DFT results

PBEsol+D3(BJ) gives Ga2In2SSe2Te in Pm, No. 6 (remark: doubtful: it includes the strain energy of another functional's geometry) a mixing energy relative to In4TeSe2S and Ga4TeSe2S in the Pm structure of 14.12 meV atom⁻¹.